Computed values

compound & symmetry & case & functional & remark & result \\
\hline
hexagonal tin (Sn) & P6_3/mmc & (0001) facet, 22.7 Å layer with hydrogen surface passivation & PBEsol & - & WF 4.44 eV \\
Ru5W & - & (10-10)-cut slab, thickness ≈ 8 Å, indexed as {11-20} in the underlying hexagonal cell, Ir substituted for the outermost Ru & HSE06 & - & calculated band gap 0.00 eV \\
trigonal TaHf2SSe5 & P3m1 & neutral missing Se atom (site 5 of 5), supercell size: 36 atoms & vdW-DF2 & - & N(E) within ~0.4 eV of EF 0.399 states/eV per atom \\
cubic Cu4NiZr & F-43m & - & r2SCAN-L & - & N(E) within ~0.4 eV of EF 0.493 states/eV per atom \\
tetragonal IrRuO4 (110) surface & I4_1md & 6.7 Å thick film & PBEsol & - & γ_surf 2.03 J/m^2 \\
orthorhombic La2Mg (100) surface & Cmcm & 3.8 Å thick film & r2SCAN & doubtful & N(E) within ~0.2 eV of EF 1.469 states/eV per atom \\
hexagonal AlIn3O6 & P-6m2 & neutral missing O atom (next to 3 Al), supercell size: 30 atoms & r2SCAN & - & mean radial displacement of the defect's first coordination shell (positive outward) 0.251 Å; largest host-atom relaxation distance 0.251 Å \\
orthorhombic MoWS3Se & Pmc2_1 & - & r2SCAN+D3(BJ)-ATM & - & calculated band gap 1.07 eV \\
trigonal Pt2Rh7 (10-10) surface & P-31m & 8.1 Å thick film & r2SCAN & - & WF 4.80 eV \\
Y3AgAl3Ge2 & P-62m & (10-10) surface, 6.0 Å film & PBEsol & - & WF 3.05 eV \\
monoclinic Ni2Ba6S7O & C2 & - & PBEsol & - & average O nearest-neighbor distance 1.806 Å; average S nearest-neighbor distance 2.406 Å \\
NbVS5 & P21/m & W substituting for V, 1 in 4 & r2SCAN+D3(BJ) & - & N(E) within ~0.4 eV of EF 0.244 states/eV per atom; spin polarization around the Fermi energy 18.69 %; M_tot per cell 2.405 μ_B; max. atomic spin moment ms 1.442 μ_B \\
monoclinic InTi3N & C2/m & - & HSE06 & - & N(E) within ~0.4 eV of EF 0.458 states/eV per atom \\
tetragonal magnesium selenate (MgSeO4) & I-4 & - & r2SCANh & - & calculated widest band gap in the vicinity of the Fermi level 6.097 eV; calculated E_LUMO − E_HOMO 6.097 eV \\
InCu3Au4Sn4 & C2/m & (100) surface, 13.2 Å film & r2SCAN+SOC & doubtful: it includes the strain energy of another functional's geometry & γ_surf 0.66 J/m^2 \\
trigonal ZnMgSe2 & P3m1 & - & LDA & - & heat of formation -0.90 eV per atom \\
monoclinic Sn5Te6 (110) surface & C2/m & 6.2 Å thick film & HSE06 & - & WF 4.67 eV \\
orthorhombic strontium arsenide (Sr3As2) & Immm & (010) facet, 11.9 Å thick film & LDA & - & ionization energy 2.60 eV \\
rhombohedral CdPb4S3Se2 (11-20) surface & R3m & 4.2 Å thick film & HSE06 & - & γ_surf 0.13 J/m^2 \\
cubic InCuAgY (110) surface & F-43m & 9.5 Å thick film & mTASK & - & N(E) within ~0.2 eV of EF 0.433 states/eV per atom \\
tetragonal NiCaO3 & I4/mcm & - & HSE06 & doubtful: it includes the strain energy of another functional's geometry & heat of formation -1.56 eV per atom \\
tetragonal SnCu8 (100) surface & I4/mmm & 7.8 Å thick film & r2SCAN & doubtful & N(E) within ~0.2 eV of EF 0.323 states/eV per atom \\
monoclinic PbN3Cl & P2_1/m & neutral missing N atom (site 1 of 3), supercell size: 40 atoms & PBEsol & doubtful & M_tot per cell 0.333 μ_B; max. atomic spin moment ms 0.031 μ_B \\
CaLa2SbN & P4/mmm & neutral Ca vacancy, 30-atom cell & HSEsol & - & N(E) within ~0.4 eV of EF 0.453 states/eV per atom \\
tetragonal Ir5Sc2P2 & P4/mmm & - & N12 & - & N(E) within ~0.4 eV of EF 0.392 states/eV per atom \\
rhombohedral Ni2TiHf (11-20) surface & R-3m & 6.2 Å thick film & PET-OMat-S (machine-learned potential) & - & γ_surf 1.87 J/m^2 \\
orthorhombic MoTi (100) surface & Pmmn & 11.1 Å thick film & PBEsol & - & N(E) within ~0.2 eV of EF 1.351 states/eV per atom \\
trigonal Ba3Se2Po (10-10) surface & P-3m1 & 4.1 Å thick film & HISS+SOC & - & conduction band minimum below the vacuum level 2.18 eV \\
cubic Ru3HfC & Pm-3m & Zr-on-Hf substitution, site fraction 1/8 & PET-OMAD-S (machine-learned potential) & - & substitutional energy 0.14 eV \\
tetragonal ZnCoSrP & P4/nmm & - & r2SCAN & - & volume per atom 20.0 Å3/atom \\
tetragonal In3AsSb2 & P-4m2 & Sn-on-In substitution (site 3 of 4), site fraction 1/12 & PBEsol & - & calculated E_LUMO − E_HOMO 0.000 eV \\
tetragonal AlPt4Sr2Ge3 & P-4m2 & In-on-Ge substitution (4-fold site), site fraction 1/12 & LDA & doubtful: it includes the strain energy of another functional's geometry & substitutional energy 0.44 eV \\